First-principles data

| Formula | Theory | Remark | Work function of the metal surface exposed by separating the interface [eV] | Work per unit area to separate the interface without relaxation [J/m²] |
|---|---|---|---|---|
| IrPt on amorphous HfSiO4 | r²SCAN | a learned potential made the glass | 5.26 | 0.826 |